DFT results

SiF/Pt(111) (1.29 nm² of surface per periodic cell) was studied in rev-vdW-DF2 (remark: the surface itself rearranges; may be far too high, as forms that rebuild the surface were set aside), where its work function (7.8 per nm²) equals 6.28 eV and its mean Bader charge per adsorbate (7.8 per nm²) equals 1.27 e.
A freestanding NW (wire axis ∥ [001], D = 1.91 nm) of CuAl2 (I4/mcm) (Al64Cu32 per period, 96 atoms in total) was studied in PBEsol on rescaled r²SCAN geometries (remark: this method missed its lab check on elements' work functions), where its work function equals 4.38 eV.